Relaxed structures from a DFT study of interstitial H near the interface of SiO2 on 4H-SiC(11-20)

They can include metastable forms and reference structures, such as a clean host or a free molecule. Learned potentials proposed many of the starting structures, and made any amorphous part.

A periodic cell (C80H5O57Si106, charge -1), relaxed in r2SCAN:
248
Lattice="10.6618 0 0 0 10.0772 0 0.455 0.5969 26.1351" pbc="T T T"
C 8.102 2.117 0.517
Si 2.804 0.157 0.619
C 2.822 2.08 0.582
C 6.418 9.522 0.614
Si 8.118 0.214 0.712
Si 4.57 5.191 0.717
C 4.551 7.08 0.656
C 10.049 7.224 0.735
Si 6.342 7.626 0.661
Si 1.017 2.635 0.766
Si 6.328 2.727 0.766
C 0.931 4.532 0.771
C 6.336 4.599 0.809
Si 9.919 5.355 0.781
C 1.085 9.516 0.752
Si 1.174 7.672 0.885
Si 9.018 2.732 2.136
Si 0.125 0.173 2.223
Si 5.447 0.152 2.161
Si 3.695 2.671 2.184
C 3.683 4.554 2.233
C 7.269 7.11 2.216
Si 3.718 7.715 2.25
Si 9.045 7.773 2.232
C 3.673 9.619 2.19
C 9.013 9.661 2.224
C 5.46 2.041 2.252
C 0.117 2.057 2.256
C 9.025 4.623 2.261
Si 1.909 5.164 2.285
Si 7.247 5.226 2.305
C 1.981 7.035 2.366
Si 2.799 0.169 3.748
C 2.791 2.061 3.734
C 8.131 2.09 3.714
C 6.355 9.618 3.72
Si 8.126 0.197 3.758
Si 1.009 2.682 3.793
Si 6.348 2.684 3.782
C 1.015 4.564 3.811
C 6.347 4.574 3.806
Si 4.575 5.201 3.78
Si 9.908 5.215 3.805
C 4.61 7.101 3.77
C 9.913 7.117 3.778
Si 1.034 7.721 3.823
Si 6.377 7.734 3.765
C 1.025 9.611 3.759
Si 0.131 0.17 5.31
Si 5.462 0.168 5.287
C 0.125 2.06 5.319
C 5.461 2.061 5.309
Si 3.681 2.685 5.293
Si 9.014 2.695 5.293
C 3.685 4.575 5.308
C 9.016 4.582 5.324
Si 1.91 5.204 5.34
Si 7.24 5.209 5.336
C 1.92 7.1 5.342
C 7.251 7.106 5.305
Si 3.697 7.725 5.311
Si 9.022 7.735 5.318
C 3.686 9.614 5.287
C 9.011 9.627 5.295
Si 2.796 0.168 6.84
Si 8.125 0.174 6.843
C 2.792 2.062 6.827
C 8.123 2.068 6.832
C 4.582 7.101 6.838
C 9.911 7.107 6.848
Si 6.356 7.728 6.846
C 1.017 9.617 6.845
C 6.348 9.617 6.828
Si 1.014 2.689 6.865
Si 6.345 2.689 6.858
C 1.02 4.577 6.865
C 6.351 4.577 6.86
Si 4.574 5.206 6.854
Si 9.909 5.21 6.864
Si 1.027 7.727 6.872
C 5.454 2.064 8.389
C 10.785 2.068 8.4
Si 3.675 2.687 8.379
Si 9.011 2.693 8.388
C 3.685 4.575 8.376
C 9.019 4.58 8.387
Si 1.908 5.205 8.417
Si 7.245 5.209 8.4
C 1.916 7.103 8.395
C 7.247 7.105 8.376
Si 3.692 7.722 8.383
Si 9.021 7.73 8.391
C 3.681 9.612 8.373
C 9.011 9.62 8.376
Si 5.456 10.246 8.382
Si 10.788 10.252 8.394
C 2.78 2.052 9.897
C 8.114 2.065 9.919
Si 6.339 2.691 9.943
C 6.356 4.578 9.925
Si 4.58 5.194 9.924
Si 9.919 5.207 9.93
C 4.586 7.095 9.9
C 9.917 7.105 9.917
Si 1.027 7.729 9.937
Si 6.359 7.726 9.92
C 1.008 9.62 9.927
C 6.341 9.617 9.916
Si 2.785 10.243 9.921
Si 8.118 10.248 9.922
Si 1.011 2.703 9.956
C 1.031 4.586 9.951
Si 3.669 2.676 11.432
C 3.708 4.528 11.418
C 9.008 4.582 11.445
C 7.275 7.107 11.44
Si 3.702 7.718 11.443
C 5.446 2.064 11.482
C 10.763 2.072 11.5
Si 8.997 2.697 11.465
Si 1.958 5.22 11.545
Si 7.229 5.207 11.478
C 1.92 7.118 11.458
Si 9.044 7.733 11.462
C 3.675 9.61 11.456
C 9.001 9.622 11.453
Si 5.442 10.255 11.464
Si 10.776 10.259 11.475
C 2.733 2.04 12.918
C 4.666 7.073 12.912
C 8.079 2.058 12.998
Si 6.32 2.714 13.045
C 1.005 4.573 13.024
C 6.338 4.591 13.022
Si 4.473 5.19 13.03
Si 9.925 5.218 12.964
C 9.945 7.11 12.999
Si 6.387 7.75 12.96
Si 1.069 7.755 13.022
C 0.989 9.631 13.014
C 6.311 9.639 12.992
Si 2.762 10.241 12.999
Si 8.082 10.238 12.991
Si 1.002 2.718 13.058
H 2.864 5.797 13.079
Si 8.969 2.746 14.448
Si 3.848 7.704 14.409
Si 3.567 2.583 14.459
C 9.018 4.621 14.482
Si 7.262 5.3 14.496
Si 2.044 5.352 14.476
C 7.259 7.164 14.51
Si 9.018 7.7 14.527
C 3.723 9.545 14.498
C 8.985 9.558 14.468
Si 10.688 10.227 14.52
C 5.368 2.035 14.579
C 10.71 2.037 14.587
C 3.746 4.445 14.65
C 2.057 7.262 14.557
Si 5.455 10.23 14.586
H 8.489 9.934 15.371
H 2.875 2.019 15.634
O 0.989 5.082 15.742
O 4.751 7.287 15.754
O 3.059 9.511 15.827
O 6.209 9.473 15.845
O 5.524 2.664 15.903
O 6.428 5.01 15.876
Si 10.059 5.326 15.883
O 9.71 6.936 15.852
O 0.553 9.51 15.893
O 0.351 2.432 15.994
O 8.46 2.358 15.981
Si 5 4.245 16.006
Si 6.291 7.824 15.972
Si 1.774 8.442 15.967
Si 9.706 2.828 16.937
O 9.657 4.447 17.21
O 6.935 7.494 17.44
O 1.658 7.641 17.364
O 4.378 4.591 17.453
O 9.688 2.09 18.347
Si 7.167 8.129 18.917
Si 4.57 4.259 19.002
Si 1.74 7.793 18.955
O 8.616 8.876 18.983
O 3.327 7.999 19.242
O 5.864 9.072 19.163
O 4.074 2.768 19.303
O 6.13 4.346 19.395
O 0.651 8.925 19.385
O 3.667 10.4 19.649
O 1.398 6.471 19.843
Si 9.32 2.119 19.91
O 3.727 5.265 19.922
Si 4.411 9.012 19.864
Si 9.845 9.213 20.005
O 1.73 2.039 20.24
O 7.768 2.45 20.168
O 7.198 7.092 20.157
Si 3.312 1.739 20.25
O 9.698 0.668 20.468
O 10.165 3.21 20.747
Si 6.888 3.698 20.667
Si 2.457 5.702 20.806
Si 0.99 2.992 21.315
O 7.76 4.866 21.348
O 1.719 4.424 21.447
O 9.727 8.403 21.392
O 4.618 8.644 21.426
Si 7.183 6.349 21.592
O 3.722 1.783 21.812
O 5.823 3.247 21.775
O 3.024 6.617 22.025
O 5.663 6.344 22.17
Si 4.421 7.361 22.389
Si 5.006 2.205 22.675
O 8.111 7.003 22.745
O 1.015 2.29 22.788
Si 8.992 8.352 22.819
O 5.902 0.916 22.988
O 7.998 9.581 23.131
Si 7.196 0.661 23.923
O 8.078 2.027 23.925
O 4.421 7.885 23.914
O 4.539 2.894 24.047
O 10.044 3.77 24.046
O 10.137 8.277 23.967
Si 0.861 3.127 24.161
O 2.227 4.016 24.338
O 7.594 4.561 24.431
Si 8.646 3.303 24.746
Si 3.639 3.664 25.125
Si 3.966 8.349 25.38
Si 10.303 8.979 25.407
O 6.477 10.47 25.379
O 4.318 5.095 25.527
Si 7.767 5.796 25.501
O 7.448 7.42 25.462
O 0.97 9.954 25.523
O 3.872 9.989 25.477
O 9.15 10.115 25.523
O 0.761 2.448 25.633
H 6.017 2.885 25.735
O 9.378 5.654 25.674
O 2.474 7.743 25.699
H 1.913 5.526 26.036

A periodic cell (C80H5O57Si106, charge +1), relaxed in r2SCAN:
248
Lattice="10.6618 0 0 0 10.0772 0 0.455 0.5969 26.1351" pbc="T T T"
C 8.105 2.121 0.518
Si 2.806 0.164 0.614
C 2.827 2.086 0.582
C 6.42 9.526 0.609
Si 8.121 0.219 0.705
Si 4.573 5.196 0.713
C 4.553 7.085 0.658
C 10.052 7.229 0.737
Si 6.344 7.631 0.655
Si 1.022 2.641 0.762
Si 6.332 2.731 0.76
C 0.934 4.538 0.774
C 6.338 4.603 0.81
Si 9.922 5.36 0.775
C 1.088 9.521 0.752
Si 1.176 7.677 0.881
Si 9.023 2.737 2.127
Si 0.127 0.18 2.216
Si 5.45 0.157 2.153
Si 3.7 2.676 2.177
C 3.686 4.559 2.237
C 7.271 7.115 2.219
Si 3.72 7.72 2.244
Si 9.047 7.779 2.225
C 3.676 9.624 2.193
C 9.015 9.666 2.225
C 5.464 2.045 2.254
C 0.121 2.063 2.259
C 9.028 4.628 2.263
Si 1.913 5.17 2.28
Si 7.25 5.231 2.299
C 1.984 7.04 2.369
Si 2.803 0.174 3.74
C 2.796 2.066 3.737
C 8.136 2.095 3.718
C 6.359 9.623 3.722
Si 8.129 0.202 3.75
Si 1.014 2.687 3.786
Si 6.354 2.689 3.774
C 1.018 4.569 3.815
C 6.35 4.579 3.811
Si 4.579 5.206 3.774
Si 9.911 5.221 3.797
C 4.612 7.106 3.775
C 9.915 7.122 3.782
Si 1.036 7.727 3.815
Si 6.38 7.739 3.757
C 1.029 9.617 3.761
Si 0.135 0.175 5.3
Si 5.467 0.172 5.277
C 0.131 2.066 5.325
C 5.467 2.065 5.314
Si 3.688 2.688 5.282
Si 9.019 2.7 5.283
C 3.687 4.579 5.318
C 9.019 4.587 5.329
Si 1.913 5.211 5.329
Si 7.243 5.215 5.328
C 1.922 7.106 5.347
C 7.253 7.111 5.31
Si 3.7 7.73 5.302
Si 9.024 7.741 5.309
C 3.691 9.618 5.291
C 9.015 9.632 5.298
Si 2.801 0.17 6.828
Si 8.131 0.179 6.834
C 2.799 2.065 6.832
C 8.131 2.073 6.838
Si 6.354 2.69 6.847
Si 4.581 5.211 6.845
C 4.585 7.104 6.846
Si 6.361 7.733 6.838
C 6.354 9.621 6.832
Si 1.02 2.693 6.855
C 1.021 4.582 6.87
C 6.353 4.58 6.869
Si 9.907 5.218 6.854
C 9.913 7.114 6.855
Si 1.027 7.736 6.86
C 1.022 9.624 6.85
C 5.465 2.065 8.396
C 10.796 2.078 8.409
Si 3.689 2.682 8.358
Si 9.017 2.696 8.38
C 3.683 4.572 8.396
C 9.016 4.585 8.397
Si 1.909 5.219 8.39
Si 7.24 5.215 8.393
C 1.918 7.112 8.401
C 7.248 7.108 8.386
Si 3.694 7.725 8.373
Si 9.025 7.738 8.383
C 3.69 9.613 8.38
C 9.017 9.627 8.382
Si 5.468 10.245 8.373
Si 10.793 10.26 8.384
C 2.795 2.058 9.896
C 8.13 2.071 9.928
Si 6.361 2.686 9.93
C 1.03 4.591 9.941
Si 4.582 5.201 9.897
Si 9.904 5.222 9.92
C 4.583 7.084 9.918
C 9.922 7.116 9.926
Si 6.372 7.726 9.92
Si 1.025 7.755 9.92
C 1.014 9.638 9.934
C 6.351 9.615 9.922
Si 2.795 10.233 9.91
Si 8.131 10.251 9.919
Si 1.014 2.697 9.954
C 6.345 4.576 9.954
Si 3.721 2.548 11.406
Si 3.713 7.727 11.443
C 5.485 2.058 11.49
C 10.781 2.092 11.518
Si 9.007 2.701 11.468
C 3.696 4.572 11.525
C 9.037 4.59 11.462
Si 7.263 5.219 11.476
Si 1.84 5.307 11.454
C 7.284 7.113 11.454
C 1.924 7.151 11.466
Si 9.055 7.748 11.467
C 3.688 9.615 11.464
C 9.013 9.633 11.463
Si 5.467 10.237 11.465
Si 10.787 10.269 11.481
H 2.986 4.027 12.185
C 2.754 2.046 12.915
C 4.659 7.06 12.919
C 8.099 2.06 13.007
C 1.09 4.644 13.045
C 6.4 4.581 13.038
Si 9.944 5.247 12.985
C 9.957 7.128 13.016
Si 1.07 7.769 13.036
Si 6.402 7.753 12.973
C 1.003 9.64 13.023
C 6.318 9.639 13.005
Si 2.771 10.234 13.008
Si 8.098 10.239 13.002
Si 1.017 2.731 13.069
Si 6.351 2.697 13.063
Si 4.652 5.205 13.072
Si 3.864 7.701 14.425
Si 3.585 2.6 14.458
Si 8.987 2.744 14.46
C 9.05 4.623 14.495
Si 7.305 5.312 14.524
C 2.081 7.226 14.545
C 7.271 7.17 14.52
C 3.728 9.54 14.502
C 8.997 9.573 14.485
Si 10.706 10.234 14.534
C 5.369 2.047 14.583
C 10.736 2.054 14.604
C 3.736 4.511 14.604
Si 2.002 5.351 14.617
Si 9.029 7.716 14.551
Si 5.461 10.229 14.603
H 8.504 9.95 15.39
H 2.857 2.089 15.632
O 4.767 7.269 15.749
O 0.971 5.058 15.832
O 3.072 9.487 15.828
O 5.465 2.695 15.9
O 6.444 5.005 15.875
Si 10.027 5.323 15.939
O 9.717 6.934 15.866
O 0.573 9.483 15.881
O 6.209 9.472 15.853
O 8.459 2.349 15.974
O 0.346 2.444 16.008
Si 4.996 4.291 16.026
Si 6.305 7.825 16.001
Si 1.79 8.419 15.992
Si 9.689 2.808 16.967
O 9.609 4.431 17.234
O 4.352 4.628 17.446
O 6.954 7.477 17.443
O 1.659 7.601 17.361
O 9.684 2.059 18.357
Si 7.174 8.118 18.938
Si 4.552 4.281 19.012
Si 1.735 7.79 18.969
O 8.617 8.868 18.977
O 5.863 9.05 19.143
O 3.315 8.037 19.215
O 3.984 2.817 19.288
O 6.123 4.312 19.358
O 0.636 8.918 19.358
O 3.726 10.433 19.62
O 1.404 6.468 19.849
Si 9.316 2.105 19.933
O 3.757 5.331 19.917
Si 4.415 9.021 19.861
Si 9.84 9.201 20.013
Si 3.298 1.74 20.25
O 7.763 2.441 20.157
O 7.203 7.077 20.163
O 1.705 1.979 20.25
O 9.69 0.653 20.481
O 10.169 3.204 20.744
Si 6.877 3.688 20.653
Si 2.468 5.701 20.815
Si 0.994 2.969 21.315
O 7.745 4.854 21.336
O 1.757 4.388 21.409
O 9.727 8.382 21.39
O 4.607 8.639 21.416
Si 7.18 6.337 21.604
O 5.799 3.242 21.747
O 3.712 1.781 21.807
O 3.018 6.614 22.039
O 5.66 6.344 22.172
Si 4.417 7.361 22.392
Si 4.999 2.203 22.668
O 1.014 2.288 22.794
O 8.115 6.988 22.751
Si 8.992 8.342 22.822
O 5.903 0.919 22.98
O 7.996 9.572 23.129
Si 7.195 0.659 23.915
O 8.08 2.024 23.924
O 4.426 7.893 23.913
O 4.542 2.9 24.041
O 10.045 3.774 24.047
O 10.14 8.275 23.968
Si 0.86 3.129 24.164
O 2.225 4.019 24.341
O 7.592 4.561 24.432
Si 8.646 3.304 24.737
Si 3.642 3.67 25.118
Si 3.968 8.355 25.377
Si 10.308 8.983 25.401
O 6.478 10.472 25.377
O 4.318 5.099 25.53
Si 7.77 5.798 25.496
O 7.451 7.423 25.463
O 0.976 9.956 25.525
O 3.877 9.994 25.48
O 9.156 10.118 25.524
O 0.76 2.452 25.638
H 6.015 2.883 25.737
O 9.379 5.655 25.676
O 2.48 7.745 25.703
H 1.916 5.531 26.038

A periodic cell (C80H5O57Si106, net moment 1 μB), relaxed in r2SCAN:
248
Lattice="10.6618 0 0 0 10.0772 0 0.455 0.5969 26.1351" pbc="T T T"
C 8.105 2.121 0.516
Si 2.806 0.163 0.616
C 2.825 2.085 0.582
C 6.42 9.526 0.609
Si 8.121 0.218 0.707
Si 4.573 5.195 0.714
C 4.553 7.084 0.655
C 10.051 7.229 0.735
Si 6.345 7.631 0.656
Si 1.021 2.641 0.765
Si 6.331 2.731 0.762
C 0.934 4.538 0.772
C 6.338 4.603 0.809
Si 9.922 5.359 0.778
C 1.087 9.521 0.75
Si 1.176 7.677 0.883
Si 9.022 2.737 2.131
Si 0.127 0.179 2.218
Si 5.45 0.157 2.156
Si 3.699 2.676 2.181
C 3.686 4.559 2.234
C 7.271 7.115 2.216
Si 3.721 7.72 2.246
Si 9.048 7.778 2.228
C 3.676 9.624 2.19
C 9.015 9.665 2.223
C 5.463 2.045 2.252
C 0.12 2.063 2.257
C 9.029 4.628 2.262
Si 1.913 5.17 2.282
Si 7.25 5.231 2.302
C 1.984 7.04 2.366
Si 2.802 0.174 3.743
C 2.796 2.066 3.735
C 8.135 2.095 3.715
C 6.358 9.623 3.72
Si 8.129 0.202 3.753
Si 1.014 2.688 3.789
Si 6.353 2.689 3.778
C 1.018 4.569 3.812
C 6.351 4.579 3.808
Si 4.579 5.206 3.778
Si 9.912 5.22 3.801
C 4.613 7.106 3.771
C 9.916 7.122 3.779
Si 1.037 7.726 3.818
Si 6.381 7.739 3.76
C 1.029 9.616 3.758
Si 0.136 0.176 5.303
Si 5.466 0.173 5.281
C 0.131 2.067 5.32
C 5.465 2.066 5.311
Si 3.686 2.689 5.288
Si 9.019 2.7 5.288
C 3.689 4.58 5.314
C 9.021 4.587 5.327
Si 1.915 5.209 5.333
Si 7.244 5.214 5.332
C 1.924 7.105 5.343
C 7.254 7.111 5.306
Si 3.701 7.73 5.305
Si 9.025 7.741 5.312
C 3.69 9.619 5.288
C 9.015 9.632 5.295
Si 2.801 0.173 6.834
Si 8.128 0.18 6.837
C 2.798 2.069 6.83
C 8.128 2.074 6.834
C 4.586 7.105 6.84
Si 6.361 7.733 6.841
C 1.023 9.621 6.844
C 6.353 9.622 6.829
Si 1.02 2.695 6.859
Si 6.352 2.693 6.852
C 1.027 4.584 6.867
C 6.354 4.582 6.863
Si 4.58 5.211 6.852
Si 9.913 5.216 6.86
C 9.915 7.113 6.851
Si 1.03 7.734 6.864
Si 10.784 0.191 8.374
C 5.465 2.069 8.393
C 10.785 2.067 8.391
Si 3.687 2.689 8.373
Si 9.016 2.698 8.383
C 3.691 4.582 8.393
C 9.021 4.587 8.391
Si 1.916 5.218 8.402
Si 7.247 5.212 8.395
C 1.919 7.115 8.403
C 7.25 7.108 8.379
Si 3.698 7.729 8.375
Si 9.024 7.736 8.385
C 3.689 9.613 8.373
C 9.013 9.623 8.378
Si 5.465 10.25 8.377
C 2.803 2.047 9.892
C 8.125 2.071 9.925
Si 6.349 2.692 9.941
C 1.003 4.556 9.897
C 6.365 4.582 9.936
Si 4.589 5.209 9.929
Si 9.915 5.218 9.923
C 4.59 7.104 9.906
C 9.925 7.115 9.924
Si 6.37 7.731 9.916
Si 1.013 7.799 9.902
C 6.351 9.619 9.919
C 1.004 9.667 9.918
Si 2.8 10.249 9.911
Si 8.127 10.252 9.92
Si 1.018 2.661 9.956
Si 3.677 2.642 11.443
H 1.85 6.29 11.445
C 7.28 7.107 11.448
Si 3.738 7.764 11.434
C 5.468 2.061 11.489
C 10.758 2.07 11.523
Si 9.002 2.693 11.469
Si 1.929 4.541 11.492
C 3.76 4.534 11.469
C 9.04 4.586 11.462
Si 7.259 5.21 11.471
C 1.923 7.37 11.465
Si 9.05 7.739 11.465
C 3.697 9.637 11.462
C 9.005 9.621 11.461
Si 5.463 10.262 11.463
Si 10.774 10.265 11.485
C 2.749 2.02 12.947
C 4.647 7.042 12.906
C 8.089 2.052 13.008
Si 6.336 2.691 13.05
C 6.384 4.575 13.032
Si 4.605 5.164 13.017
Si 9.952 5.235 12.981
C 9.958 7.12 13.012
Si 6.387 7.74 12.963
C 6.31 9.63 13
C 0.988 9.66 13.044
Si 2.773 10.234 13.012
Si 8.088 10.23 12.999
Si 1.014 2.683 13.088
C 1.06 4.594 13.111
Si 1.055 7.803 13.054
Si 3.859 7.678 14.411
Si 3.572 2.595 14.463
Si 8.973 2.736 14.46
C 9.041 4.617 14.492
Si 7.291 5.301 14.51
C 2.073 7.212 14.542
C 7.261 7.16 14.511
Si 9.019 7.704 14.541
C 3.726 9.516 14.497
C 8.984 9.558 14.484
C 5.36 2.041 14.581
C 10.709 2.029 14.627
C 3.728 4.505 14.602
Si 1.994 5.33 14.619
Si 5.452 10.221 14.595
Si 10.687 10.227 14.552
H 8.48 9.93 15.385
H 2.871 2.097 15.662
O 4.759 7.256 15.747
O 3.058 9.479 15.821
O 5.474 2.699 15.895
O 6.44 5.011 15.876
O 0.965 5.066 15.852
Si 10.018 5.319 15.933
O 9.702 6.93 15.866
O 0.557 9.46 15.894
O 6.2 9.462 15.852
O 0.326 2.443 16.028
O 8.435 2.355 15.981
Si 4.991 4.291 16.005
Si 6.295 7.814 15.985
Si 1.785 8.405 15.98
Si 9.665 2.817 16.967
O 9.592 4.438 17.239
O 4.357 4.622 17.441
O 6.942 7.476 17.44
O 1.664 7.594 17.36
O 9.651 2.07 18.363
Si 7.169 8.116 18.925
Si 4.556 4.274 18.999
Si 1.736 7.782 18.96
O 8.614 8.867 18.977
O 3.315 8.024 19.225
O 5.862 9.053 19.151
O 3.997 2.806 19.288
O 6.125 4.307 19.364
O 0.637 8.911 19.36
O 3.71 10.424 19.62
O 1.403 6.463 19.847
Si 9.306 2.104 19.938
O 3.756 5.314 19.915
Si 4.412 9.017 19.859
Si 9.84 9.2 20.007
Si 3.299 1.737 20.245
O 1.707 1.986 20.249
O 7.755 2.431 20.194
O 7.2 7.077 20.156
O 9.694 0.651 20.479
Si 6.871 3.688 20.664
O 10.165 3.2 20.751
Si 2.47 5.696 20.808
Si 0.993 2.97 21.315
O 7.743 4.857 21.339
O 1.752 4.39 21.412
O 9.728 8.384 21.389
O 4.603 8.643 21.419
Si 7.179 6.342 21.598
O 3.715 1.773 21.803
O 5.789 3.256 21.76
O 3.02 6.61 22.033
O 5.659 6.349 22.17
Si 4.415 7.363 22.39
Si 4.996 2.203 22.67
O 8.113 6.994 22.746
O 1.017 2.288 22.794
Si 8.992 8.346 22.82
O 5.907 0.923 22.977
O 7.998 9.577 23.126
Si 7.198 0.662 23.916
O 8.082 2.027 23.922
O 4.421 7.892 23.912
O 4.532 2.889 24.044
O 10.046 3.774 24.045
O 10.139 8.277 23.966
Si 0.861 3.13 24.164
O 2.226 4.021 24.339
O 7.595 4.563 24.43
Si 8.647 3.305 24.741
Si 3.64 3.668 25.123
Si 3.967 8.355 25.379
Si 10.307 8.982 25.403
O 6.479 10.473 25.374
O 4.321 5.097 25.527
Si 7.77 5.798 25.499
O 7.451 7.423 25.461
O 0.973 9.958 25.522
O 3.876 9.994 25.477
O 9.153 10.118 25.521
O 0.761 2.453 25.636
H 6.017 2.886 25.735
O 9.38 5.656 25.675
O 2.478 7.747 25.701
H 1.916 5.531 26.037

A periodic cell (C80H5O57Si106, net moment 1 μB), relaxed in r2SCAN:
248
Lattice="10.6618 0 0 0 10.0772 0 0.455 0.5969 26.1351" pbc="T T T"
C 8.103 2.119 0.517
Si 2.804 0.161 0.616
C 2.823 2.083 0.582
C 6.418 9.524 0.611
Si 8.119 0.216 0.708
Si 4.571 5.193 0.714
C 4.551 7.083 0.656
C 10.049 7.227 0.736
Si 6.343 7.629 0.657
Si 1.019 2.639 0.764
Si 6.329 2.729 0.763
C 0.932 4.535 0.772
C 6.336 4.601 0.809
Si 9.92 5.357 0.778
C 1.085 9.518 0.751
Si 1.174 7.674 0.883
Si 9.02 2.735 2.131
Si 0.125 0.177 2.219
Si 5.447 0.155 2.157
Si 3.696 2.673 2.181
C 3.684 4.557 2.234
C 7.269 7.113 2.216
Si 3.718 7.717 2.246
Si 9.046 7.776 2.229
C 3.674 9.621 2.191
C 9.013 9.663 2.224
C 5.461 2.043 2.252
C 0.118 2.061 2.257
C 9.026 4.626 2.262
Si 1.91 5.167 2.282
Si 7.248 5.229 2.301
C 1.982 7.038 2.367
Si 2.8 0.172 3.744
C 2.793 2.064 3.736
C 8.133 2.093 3.715
C 6.356 9.621 3.72
Si 8.127 0.2 3.754
Si 1.011 2.685 3.79
Si 6.35 2.687 3.778
C 1.016 4.566 3.812
C 6.348 4.577 3.807
Si 4.577 5.204 3.776
Si 9.909 5.218 3.801
C 4.611 7.104 3.771
C 9.914 7.12 3.779
Si 1.035 7.724 3.819
Si 6.378 7.737 3.76
C 1.026 9.614 3.76
Si 0.133 0.172 5.305
Si 5.463 0.171 5.281
C 0.128 2.063 5.322
C 5.463 2.064 5.311
Si 3.684 2.687 5.288
Si 9.016 2.698 5.288
C 3.687 4.578 5.312
C 9.018 4.585 5.326
Si 1.912 5.207 5.334
Si 7.241 5.212 5.331
C 1.921 7.103 5.344
C 7.252 7.109 5.306
Si 3.699 7.728 5.305
Si 9.023 7.738 5.313
C 3.688 9.617 5.288
C 9.013 9.63 5.296
Si 2.798 0.171 6.834
Si 8.127 0.177 6.838
C 2.795 2.066 6.831
C 8.126 2.071 6.834
Si 4.578 5.209 6.85
C 4.584 7.104 6.839
Si 6.358 7.732 6.841
C 1.02 9.62 6.847
C 6.35 9.62 6.829
Si 1.017 2.69 6.86
Si 6.348 2.691 6.852
C 1.022 4.579 6.867
C 6.353 4.58 6.863
Si 9.909 5.213 6.858
C 9.913 7.11 6.851
Si 1.028 7.731 6.866
C 5.459 2.067 8.392
C 10.788 2.069 8.403
Si 3.68 2.688 8.374
Si 9.012 2.694 8.383
C 3.688 4.578 8.385
C 9.02 4.582 8.39
Si 1.913 5.21 8.402
Si 7.246 5.212 8.394
C 1.918 7.106 8.397
C 7.249 7.107 8.379
Si 3.694 7.727 8.375
Si 9.023 7.733 8.386
C 3.684 9.616 8.376
C 9.013 9.622 8.379
Si 5.46 10.249 8.376
Si 10.79 10.253 8.389
C 2.786 2.059 9.903
C 8.12 2.069 9.924
Si 1.012 2.693 9.95
Si 6.344 2.691 9.939
C 1.026 4.58 9.941
C 6.36 4.579 9.933
Si 4.586 5.205 9.921
Si 9.914 5.212 9.923
C 4.59 7.1 9.901
C 9.919 7.108 9.921
Si 1.027 7.734 9.928
Si 6.365 7.731 9.915
C 1.011 9.625 9.932
C 6.345 9.62 9.919
Si 2.79 10.245 9.917
Si 8.122 10.251 9.919
Si 3.67 2.673 11.436
C 3.703 4.546 11.442
C 7.278 7.108 11.445
Si 3.705 7.723 11.431
C 5.447 2.067 11.485
C 10.772 2.081 11.511
Si 9.002 2.696 11.465
C 9.028 4.583 11.457
Si 1.931 5.208 11.485
Si 7.25 5.211 11.469
C 1.923 7.114 11.46
Si 9.048 7.739 11.461
C 3.677 9.61 11.458
C 9.005 9.626 11.457
Si 5.444 10.254 11.46
Si 10.78 10.261 11.477
C 2.738 2.037 12.923
C 4.655 7.053 12.91
C 8.084 2.054 12.999
Si 6.328 2.694 13.044
C 6.371 4.577 13.026
Si 4.571 5.164 13.017
Si 9.937 5.234 12.975
H 2.828 5.855 13.027
C 9.948 7.117 13.008
Si 6.39 7.746 12.96
Si 1.066 7.754 13.021
C 0.995 9.627 13.018
C 6.307 9.635 12.994
Si 2.764 10.236 12.997
Si 8.084 10.233 12.992
Si 1.014 2.716 13.068
C 1.052 4.602 13.051
Si 8.971 2.737 14.45
Si 3.857 7.694 14.415
Si 3.569 2.586 14.455
C 9.03 4.617 14.487
Si 7.279 5.304 14.505
C 7.259 7.164 14.51
Si 9.018 7.706 14.536
C 3.72 9.533 14.493
C 8.986 9.561 14.475
Si 10.693 10.223 14.524
C 5.362 2.039 14.577
C 10.715 2.04 14.596
C 3.73 4.477 14.628
Si 2.001 5.329 14.6
C 2.066 7.225 14.553
Si 5.452 10.225 14.59
H 8.492 9.939 15.379
H 2.872 2.059 15.643
O 0.959 5.06 15.827
O 4.757 7.271 15.751
O 3.059 9.491 15.821
O 6.202 9.469 15.846
O 5.489 2.683 15.894
O 6.434 5.008 15.873
Si 10.016 5.319 15.922
O 9.701 6.93 15.861
O 0.556 9.484 15.883
O 8.446 2.345 15.972
O 0.334 2.434 16.003
Si 4.995 4.271 16.014
Si 6.295 7.821 15.985
Si 1.779 8.424 15.981
Si 9.678 2.809 16.952
O 9.599 4.43 17.227
O 4.363 4.608 17.448
O 6.942 7.484 17.439
O 1.657 7.614 17.362
O 9.672 2.065 18.351
Si 7.169 8.12 18.926
Si 4.559 4.267 19.006
Si 1.736 7.787 18.962
O 8.615 8.868 18.979
O 3.319 8.014 19.227
O 5.861 9.058 19.152
O 4.026 2.79 19.293
O 6.126 4.324 19.374
O 0.641 8.918 19.369
O 3.693 10.413 19.628
O 1.399 6.466 19.845
Si 9.312 2.107 19.923
O 3.741 5.296 19.918
Si 4.41 9.014 19.861
Si 9.84 9.204 20.009
Si 3.303 1.735 20.248
O 1.715 2.005 20.244
O 7.761 2.441 20.168
O 7.199 7.08 20.157
O 9.692 0.656 20.475
O 10.166 3.204 20.741
Si 6.878 3.691 20.661
Si 2.462 5.698 20.81
Si 0.99 2.977 21.314
O 7.749 4.858 21.341
O 1.736 4.403 21.426
O 9.726 8.389 21.391
O 4.608 8.641 21.42
Si 7.179 6.342 21.597
O 3.717 1.775 21.807
O 5.804 3.245 21.76
O 3.019 6.613 22.031
O 5.659 6.344 22.169
Si 4.416 7.361 22.39
Si 5 2.202 22.671
O 8.111 6.995 22.746
O 1.012 2.288 22.79
Si 8.99 8.346 22.821
O 5.904 0.918 22.982
O 7.996 9.576 23.129
Si 7.196 0.66 23.919
O 8.079 2.026 23.924
O 4.421 7.888 23.913
O 4.536 2.894 24.043
O 10.043 3.772 24.045
O 10.137 8.275 23.967
Si 0.859 3.127 24.163
O 2.225 4.016 24.338
O 7.592 4.561 24.431
Si 8.645 3.303 24.741
Si 3.639 3.666 25.122
Si 3.965 8.352 25.379
Si 10.304 8.98 25.404
O 6.477 10.471 25.377
O 4.318 5.096 25.527
Si 7.768 5.797 25.499
O 7.449 7.421 25.462
O 0.971 9.956 25.523
O 3.873 9.992 25.477
O 9.151 10.116 25.522
O 0.759 2.45 25.635
H 6.015 2.884 25.736
O 9.378 5.654 25.675
O 2.476 7.744 25.701
H 1.914 5.529 26.037
